PBEsol gives a sheet of WSSe (R3m) (1 layer) (remark: doubtful) an electron effective mass m* of 0.66 mₑ.